Computed values

a regular Si-Si bond with added F near the interface of nitrided SiO2 on Si(001) (1.2 Å into the Si from interface 1) was studied in HSE06 (remark: one site in one model; a metastable level; the defect moves or rebonds away from this site; this method missed its lab check), where its thermodynamic charge-state transition energy (+1/0) from the top of the silicon valence band equals 0.88 eV and its thermodynamic charge-state transition energy (0/-1) from the top of the silicon valence band equals 0.85 eV.